DFT results

Bi2Ge3O9 (P63/m), H substituting for O (next to 1 Ge), 1 in 18 by LDA => net spin magnetic moment per cell 1 μ_B, largest atomic spin magnetic moment 0.572 μ_B
UTcC$_2$(001) surface (Pnma), 5.5-Å-thick slab by HSE06 => computed E$_{gap}$ 0.00 eV
SrInSnH (P3m1) by SCAN+rVV10 => cell volume per atom 24.1 A^3/atom
monoclinic WO$_3$ (P2$_1$/c), substitutional zirconium on the tungsten site (site 2 of 2), 1 of 8 replaced by LDA (remark: doubtful: the moment doesn't fit the electron count, so bands are partly filled on this k-mesh) => net spin magnetic moment per cell 1.333 μ_B, largest atomic spin magnetic moment 0.159 μ_B
RbKCd2P2 (P-3m1) by CAM-B3LYP => computed E$_{gap}$ 3.43 eV
YRh4B4 (P42/nmc) by PBEsol => DOS near E$_F$ (about ±0.4 eV) 0.415 states/eV per atom
La$_2$W$_3$O$_{12}$ (C2/c), substitutional copper on the tungsten site (4-fold site), 1 of 6 replaced by BLYP => net spin magnetic moment per cell 1 μ_B, largest atomic spin magnetic moment 0.524 μ_B
L12 Fe$_3$Ga(311) surface, 5.4-Å-thick slab by r²SCAN => work function 4.30 eV